Computed values

formula	system	theory	remark	result
TiN(111), with a full layer of O in the places of the next N, after adsorbing 3.2 F per nm²	0.93 nm^2 surface supercell	r2SCAN+rVV10	a rebuilt layer, which a real surface needn't reach; from a provisional projection	ICOHP(F-Ti), mean for added F bonded to 1 Ti -6.41 eV; mean F-Ti bond order (ICOBI) for added F bonded to 1 Ti 0.93
a rearranged form of fluorinated rutile TiO2(110), with terminal F and bridging F, after replacing 1.7 O per nm² by 2 F each	1.15 nm² cell	r2SCAN+rVV10	a rebuilt layer, which a real surface needn't reach; from a provisional projection; sensitive to the slab's thickness	ICOHP(F-Ti), mean for added F bonded to 2 Ti -3.15 eV; mean F-Ti bond order (ICOBI) for added F bonded to 2 Ti 0.39